* CuBeSe2 [No. 115]: DFT-PBEsol ρ(300 K) for 8 nm × 8 nm wire 39.9 micro-ohm cm
* copper zinc silicon selenide (Cu2ZnSiSe4) [No. 7]: r²SCAN+rVV10 ε(0) 10